DFT results

* NaLi$_{4}$NBr$_{2}$(11$\bar{2}$0) surface (R$\bar{3}$m, #166), 5.7 Å thick: r2SCAN ionization potential 3.43 eV
* La$_{2}$PtPdP$_{2}$ (P$\bar{6}$m2, #187), $\mathrm{As_{P}}$ defect (next to 3 Pd), 1 in every 8 substituted: HSE06 ΔE$_{sub}$ 0.13 eV